First-principles data

Compound  Symmetry  Case  Functional  Separation of the neighboring tantalum atoms pulled apart most under tensile loading to 12.5% strain [Å]  Separation of the neighboring tantalum atoms pulled apart most under tensile loading to 15% strain [Å]  Separation of the neighboring tantalum atoms pulled apart most under tensile loading to 16.5% strain [Å]  Separation of the neighboring tantalum atoms pulled apart most under tensile loading to 17.5% strain [Å]  Separation of the neighboring tantalum atoms pulled apart most under tensile loading to 18.1% strain [Å]  Separation of the neighboring tantalum atoms pulled apart most under tensile loading to 18.8% strain [Å]
Ta  Im$\bar{3}$m, #229  uniaxial tension along [100] superimposed on a constant hydrostatic pressure of 8 GPa, other stress components relaxed, stress and strain relative to the hydrostatic state  r²SCAN  3.670  3.752  3.801  3.833  3.853  3.874